First-principles data

## bare 4H-SiC(11-20), Zn atom (in C2H5Zn; bonded to C, and to 2 C and 2 Si of the surface) of reacted ZnEt2 (split into C2H5Zn (on C and Si) and C2H5 (on Si)), coverage 0.93 per nm²
r2SCAN+rVV10 results
remark: other products may be lower
r(Zn-C): 2.04 Å
smallest r(Zn–C) to a substrate atom: 2.06 Å
Zn-C bond length to surface (max): 2.10 Å
smallest r(Zn–Si) to a substrate atom: 2.49 Å
Zn-Si bond length to surface (max): 2.55 Å
Δz above the uppermost heavy atom of the adsorbate-free surface: 0.9 Å